When Ag2GeO3 (Cc) is calculated with GGA-PBEsol, the calculated smallest direct gap is 0.732 eV. When NiCo6Ag (P4/mmm) is calculated with r²SCAN+rVV10, the density of states within about 0.2 eV of the Fermi level is 0.704 states/eV per atom, the spin polarisation near the Fermi level is -65.80 % and the largest spin moment on one atom is 2.032 μB. We ran rSCAN on pyrite-type GeN₂ and found that its calculated band gap is 2.93 eV. We ran GGA-PBEsol on cubic InCu₇ (#225) (remark: without LO-TO splitting) and found that its highest zone-center phonon frequency is 264 cm⁻¹. When tetragonal Ti₃Bi₄O₁₂ (at a pressure of 7.5 GPa) is calculated with r²SCAN0, the calculated smallest direct gap is 4.867 eV. We ran B3LYP on trigonal AlSc₂CuO₅ (#156) and found that its calculated smallest direct gap is 1.948 eV and its median energy of the optical transitions is 9.593 eV. When orthorhombic Cu₃AsS₂Se₂ (#42) (biaxially strained by +2.4% in the (100) plane) is calculated with r²SCAN, the volume is 20.3 Å³ per atom. We ran PET-MAD-S 1.6 (machine-learned potential) on Mo15Sn2Se19 (R-3c) (-3% biaxial strain in the (0001) plane) (remark: without LO-TO splitting) and found that its highest zone-center phonon frequency is 278 cm⁻¹. We ran B3LYP on trigonal GeSi₅ (#156) (+2.4% uniaxial strain parallel to [112̄0]) and found that its calculated smallest direct gap is 1.731 eV. When PuRuB4 (Cmmm) (+3% uniaxial strain along [010], other dimensions held) is calculated with HSE (remark: not the ground state), the density of states within about 0.4 eV of the Fermi level is 0.119 states/eV per atom, the spin polarisation near the Fermi level is 20.68 % and the largest spin moment on one atom is 4.461 μB. We ran HISS on monoclinic Mo₂Nb₄Si₃Ge (#8) and found that its calculated band gap is 0.00 eV. We ran GGA-PBEsol on orthorhombic AgCdTi₄ (#59) and found that its formation energy is -0.08 eV per atom. When tetragonal CoIr₂MgC (#123) is calculated with r²SCAN, the volume is 12.7 Å³ per atom. We ran GGA-PBEsol on stannite SnCu₂BeSe₄ and found that its formation energy is -0.38 eV per atom. When tetragonal Ag₂Ni₅Sb (#139) is calculated with r²SCAN, the formation energy is 0.09 eV per atom. When rock-salt LaS (#225) is calculated with AM05, the density of states within about 0.2 eV of the Fermi level is 0.555 states/eV per atom, the mean Fermi velocity is 7.222 10⁵ m/s, the shear modulus (Hill average) is 43.37 GPa, the Young's modulus (Hill average) is 111.7 GPa, the elastic constant C11 is 215.3 GPa and the elastic constant C12 is 24.19 GPa.